DFT results

PET-OMat-S (machine-learned potential) gives Cu8Ga (No. 139) (remark: without LO-TO splitting) an ω_max(Γ) of 212 cm-1. MACE-MPA-0 (machine-learned potential) gives LuHgPb (No. 194) (remark: without LO-TO splitting) an ω_max(Γ) of 96 cm-1. DFT (PBEsol) predicts that MgHg5Se2Te4 (No. 156) (remark: without LO-TO splitting) has an ω_max(Γ) of 260 cm-1. MACE-MPA-0 (machine-learned potential) gives Sn7S5SeTe (No. 160) (remark: without LO-TO splitting) an ω_max(Γ) of 225 cm-1. MACE-MPA-0 (machine-learned potential) gives RuCu8 (No. 139) (remark: without LO-TO splitting) an ω_max(Γ) of 211 cm-1. AM05 predicts that strontium hexaboride (No. 221) (-2.25% axial strain in the [110] direction) (remark: without LO-TO splitting) has an ω_max(Γ) of 1252 cm-1. PET-OMat-S (machine-learned potential) predicts that HfCr3C2N2 (No. 166) (remark: not the ground state; without LO-TO splitting) has an ω_max(Γ) of 634 cm-1. MACE-MPA-0 (machine-learned potential) gives Al2BN2As (No. 156) (remark: without LO-TO splitting) an ω_max(Γ) of 1052 cm-1. Stillinger-Weber (force field) gives Hg3ZnSe2Te2 (No. 160) (remark: without LO-TO splitting) an ω_max(Γ) of 269 cm-1. PET-MAD-S 1.6+D3(BJ) (machine-learned potential) predicts that Cs4MgCdSi2 (No. 12) (remark: without LO-TO splitting) has an ω_max(Γ) of 388 cm-1. DFT (r2SCAN) gives CsRbPdSi2 (No. 156) (remark: without LO-TO splitting) an ω_max(Γ) of 652 cm-1. hybrid DFT (HSE06) gives Sc5NiAg4 (No. 123) (remark: without LO-TO splitting) an ω_max(Γ) of 235 cm-1. DFT (PBEsol) predicts that Na2LiCu3C6 (No. 155) (remark: without LO-TO splitting) has an ω_max(Γ) of 1962 cm-1. MACE-MPA-0 (machine-learned potential) predicts that TiAgB (No. 164) (remark: without LO-TO splitting) has an ω_max(Γ) of 821 cm-1. PET-MAD-S 1.6 (machine-learned potential) predicts that ScPt2Hg (No. 123) (remark: without LO-TO splitting) has an ω_max(Γ) of 209 cm-1. DFT (PBEsol) gives CaAu4Bi4 (No. 87) (remark: without LO-TO splitting) an ω_max(Γ) of 184 cm-1.